We ran PBE0-D3(BJ)//ωB97X-D3(BJ) on the gas-phase ion-pair formation e⁻ + SnMe3(NiPr2) → SnMe3⁻ + NiPr2⁺ (rearranged) + e⁻ (remark: not checked against measurements) and found that its 0 K thermochemical threshold energy is 5.69 eV.
We ran PBEsol on HSE06 geometries on the Mg_Si–P_C center in 4H-SiC (4H polytype, charge 0, spin 1/2, on the quasi-cubic site of C and the quasi-cubic site of Si, about Cs symmetry, nucleus: Si with 3 C at 1.86 to 1.88 Å and 1 P at 2.15 Å, 5.21 Å from the atom with the most spin) and found that its net spin within the atom's Voronoi cell is 0.012 electrons.
We ran RPBE//r2SCAN+rVV10 on the reaction O-Si(NCO)3* + H2O → O-Si(NCO)2(OH)* + HNCO (co-reactant's ligand exchange; following O-H* + Si(NCO)4 → O-Si(NCO)3* + HNCO; the grafted Si is bonded to one O of the surface) on SiO₂ (amorphous, OH coverage 4.1 nm⁻²) (calculated in a cell of 1.45 square nanometers) (remark: r2SCAN+rVV10 missed its lab check on barriers; a higher saddle may lie on the way; one patch of a glass that a learned potential made) and found that its activation energy from the adsorbed state is 1.06 eV, its ETS relative to the separated reactants is 0.91 eV and its reverse energy barrier from the product state before desorption is 1.56 eV.
We ran PBEsol on HSE06 geometries on the Sn_Si–Te_Si center in diamond cubic Si (charge +1, spin 1/2, about C3v symmetry, nucleus: Sn with 3 Si at 2.51 to 2.52 Å and 1 Te at 2.83 Å, part of the defect, 4.35 Å from the atom with the most spin) (remark: probably depends on the cell's size; the isotropic part lacks core polarization) and found that its isotropic ¹¹⁹Sn hyperfine coupling constant A_iso is -9.66 MHz and its A_dip(¹¹⁹Sn) (A∥ = A_iso + 2A_dip) is -30.8 MHz.
When Se-doped In₂O₃ (Ia-3, 9.5×10²⁰ cm⁻³, 2.08% of O sites substituted) (periodic neutral impurities, r2SCAN lattice of the undoped host, spin-orbit coupling neglected) is calculated with HSE06 on r2SCAN geometries (remark: not checked against measurements), the ΔE_VBM (doped minus undoped, host cores aligned) is 0.004 eV, the spectral weight retained by the valence band edge is 95 %, the atom-projected weight of Se at the valence band edge EV is 1.5 %, the ΔE_CBM (doped minus undoped, host cores aligned) is 0.079 eV, the Bloch spectral weight of the CB edge is 97 % and the fraction of the conduction band edge state on selenium is 1.4 %.
We ran r2SCAN ΔSCF on r2SCAN+rVV10 geometries on a surface O atom (bonded to 3 Zn, and to Si of the adsorbate; 0.2 Å above the adsorbate-free surface's top heavy atom) beside reacted SiMe3Cl (split into C3H9Si (on O) and Cl (on Zn)) on bare wurtzite ZnO(10-10) (coverage 0.75 per nm²) (remark: its lab check passed, but had no case like this; other products may be lower) and found that its EB(O 1s) (adsorbate-free surface E_vac = 0, calibrated to one experimental line) is 536.61 eV, its binding energy offset of the oxygen 1s photoemission peak from the substrate's own peak is 1.14 eV, its initial-state O 1s chemical shift referenced to the substrate signal is 0.69 eV and its O 1s core-level shift from the substrate line (final-state part only) is 0.45 eV.
When an O atom (bonded to 3 In and 1 Ga; 3.54 Å from the defect) at an O vacancy holding one H (charge +1; as H on metal; the missing O was bonded to 4 In; nearest metals In at 2.1 Å, In at 2.2 Å, In at 2.6 Å, In at 2.6 Å and In at 3.7 Å) in a-In–Ga–Zn–O with cation ratio In:Ga:Zn = 3:1:1 is calculated with r2SCAN meta-GGA (remark: not checked against measurements; a learned potential made the glass; without the cell's charged background, about 0.2 eV higher per unit of positive charge; with the core hole its sign may differ), the O 1s binding energy shift in the initial-state approximation, relative to the O mean in the pristine film is 0.25 eV and the change in the atom's initial-state O 1s binding energy on introducing the defect is 0.00 eV.
When the aqueous cleavage of the Zr-O bond of ZrF3-OSi(OH)3 (a cluster model of a silicate of Zr) by HCl (3 further explicit waters, etchant at 1 mol/L, its parts already together, a path on which the metal first binds the new group) is calculated with ωB97M-V/SMD//B3LYP-D4 (remark: this method missed its lab check; includes the metal's uptake of water; the metal may hold too few waters; forms with a further bridge, which can be much lower, were left out), the free energy of the pre-reaction complex with respect to the isolated reactants at 25 °C is -70.6 kJ mol⁻¹, the ΔG_TS1 relative to the sum of the isolated reactants (Zr–Cl bond making, T = 25 °C) is -31.5 kJ mol⁻¹, the relative Gibbs energy of intermediate 1 (bond intact, new group other than H2O on the metal center, 25 °C, separated reactants = 0) is -59.0 kJ mol⁻¹, the Gibbs free energy of the second intermediate (bond intact, new non-water ligand on the metal) relative to the separated reactants at 25 °C is -68.4 kJ mol⁻¹, the ΔG‡ for Zr-O bond cleavage via TS3 measured from the separated reactants at 25 °C is -54.1 kJ mol⁻¹ and the Gibbs free energy of the product complex relative to the separated reactants at 25 °C is -70.5 kJ mol⁻¹.
When a Zn atom (bonded to 4 O and 1 H; to 4 O without the defect; 1.74 Å from the defect) at interstitial H (charge -1; as H on metal; nearest metals Ga at 1.7 Å, Zn at 1.7 Å, Ga at 3.0 Å, Ga at 3.1 Å and Ga at 3.2 Å) in amorphous Ga-Zn-O with Ga:Zn = 5:1 is calculated with HSE06 on r2SCAN geometries (remark: such values missed their lab check; a learned potential made the glass; usually not the lowest form at this charge; includes a lasting rearrangement of the glass), the ⁶⁷Zn C_Q is -17.3 MHz.
We ran RPBE on Bi diffusion along the Σ5 (310)[001] symmetric tilt grain boundary in fcc Rh (remark: the same calculation in r2SCAN missed its lab check) and found that its diffusion activation energy along [001], including any defect formation is 2.00 eV and its diffusion activation energy along [13̄0], including any defect formation is 2.10 eV.
When initially bare anatase TiO2(001), after adsorbing 10.9 HF per nm² (1.28 nm² cell) is calculated with r2SCAN+rVV10 (remark: a rebuilt layer, which a real surface needn't reach; the starting surface has a lower form), the ⟨q_Bader⟩ before modification, surface O sites taking up 2 added H is -1.10 e, the mean Bader charge of surface O bonded to 2 added H, after modification is -1.25 e, the mean interatomic distance, prior to modification, along the O–Ti back bonds that stay intact, for surface O binding 2 added H is 1.968 Å and the mean O–Ti back-bond length after modification, intact back bonds of surface O bonded to 2 added H is 1.945 Å.
We ran binary-encounter-Bethe (BEB) theory on G0W0 levels//ωB97X-D3(BJ) on gaseous MnOCl (name: chlorooxomanganese) (remark: not checked against measurements; spin-contaminated) and found that its ionization rate constant Kiz for Maxwellian electrons at Te = 2 eV is 1.5e-16 m³/s, its ionization rate constant Kiz for Maxwellian electrons at Te = 3 eV is 1.5e-15 m³/s, its ionization rate constant Kiz for Maxwellian electrons at Te = 5 eV is 1e-14 m³/s and its ionization rate constant Kiz for Maxwellian electrons at Te = 10 eV is 5.6e-14 m³/s.
We ran r2SCAN+rVV10//rev-vdW-DF2 on atomic Cl on Al₃Ti(110), Al termination, precovered by 11.4 Cl per nm² (1.4 nm² of surface per periodic cell) (remark: the same calculation in rev-vdW-DF2 missed its lab check on clean surfaces; the surface itself rearranges; the layer rearranges into a lower form than its reference; an adsorbed state may be short-lived; may include a further rebuilding of the surface) and found that its surface binding energy of the adsorbate, Eb (negative if bound) is -3.03 eV and its E_ads − E_ads(clean surface), positive if weaker is 0.71 eV.
When the removal of one surface atom as AgO(g) on initially bare Ag(100), after adsorbing 12.0 O per nm² (1.33 nm² cell) is calculated with RPBE//r2SCAN+rVV10 (remark: not checked against measurements; a rebuilt layer, which a real surface needn't reach; an upper bound), the removal energy of the most easily removed site found, with surface species providing any ligands is 2.73 eV.
When a Zn atom (bonded to 5 O at 1.99 to 2.17 Å) in amorphous In-Ga-Zn oxide (In:Ga:Zn = 1:4:1) (defect-free, quenched sample 7) is calculated with HSE06 on r2SCAN geometries (remark: such values missed their lab check; a learned potential made the glass; the sign means little, as η is near 1), the ⁶⁷Zn C_Q is -8.9 MHz.
We ran HSE06-D3(BJ) on r2SCAN+rVV10 geometries on a bilayer of GaSe-type GaInS2 (S-In-Ga-S from the bottom) on PtSe2 in AbC CbbC stacking (stacking listed bottom to top, anions in uppercase, layers strained to a common in-plane lattice constant) (remark: not checked against measurements; sensitive to the layer spacing, which this method didn't relax) and found that its energy relative to AbC AccA stacking is 137.34 meV per unit cell.